Computed values

Compound & Space group & System & Method & Remark & Result \\
\hline
ZnInGaO4 (indium gallium zinc oxide) & No. 160 & Hf_Ga, ordered approximant, net defect charge +1 e, 1×10²⁶ defects/m³, e-ph scattering omitted & HSE06 (partly with r2SCAN force constants) + T-matrix and Boltzmann transport & the same calculation in r2SCAN missed its lab check on dopants that give free carriers; the defect's scattering is probably a little low; the real, disordered material conducts heat much less well & mean phonon-defect scattering rate (1.5 THz) 2.5 ns⁻¹ \\
hexagonal lanthana & No. 164 & interstitial Pt diffusion, path: the lowest for long-range travel within one plane, charge +2 & GGA-PBEsol & a rival form or path lies close; not checked against measurements & migration volume (positive if pressure raises the barrier) 3.4 Å³; slope of the migration barrier with tensile biaxial strain in the (001) plane 15 meV/%; slope of the migration barrier with tensile strain under uniaxial stress along [100] (minimum over orientations) -36 meV/%; slope of the migration barrier with tensile strain under uniaxial stress along [100] (maximum over orientations) 46 meV/% \\
AlH(CH3)Cl* → AlHCl* + CH3* on Al-terminated Ni2Al3(10-11) & - & - & rev-vdW-DF2 & this method puts whole depositions too far uphill & reaction energy (each species adsorbed separately) 0.11 eV \\
wurtzite GaN & P63mc & B on Ga's site next to Fe on Ga's site, in its lowest form at each charge & HSE & a charge isn't stable at this strain; not checked against measurements & transition level above the valence band top at -2% biaxial strain in the (001) plane (+1/0) -0.038 eV \\